baddeleyite-type hafnium oxide, P_Hf center, charge 0, spin 1/2, about C1 symmetry; HSE06 (remark: this charge is never the stable one); integrated spin density summed over all Hf sites 0.01 electrons; integrated spin density summed over all O sites 0.42 electrons; integrated spin density summed over all P sites 0.56 electrons
a-InGaZnO4 (low density, 5.24 g/cc), O atom (bonded to 2 Ga and 1 Zn; 2.82 Å from the defect) at interstitial H (charge -1; as H on metal; nearest metals Ga at 1.6 Å, Zn at 1.7 Å, In at 3.3 Å, Ga at 3.4 Å and In at 3.4 Å); LAK on r2SCAN geometries (remark: such values missed their lab check; a learned potential made the glass; usually not the lowest form at this charge; the sign means little, as η is near 1); ¹⁷O quadrupolar coupling constant C_Q 3.71 MHz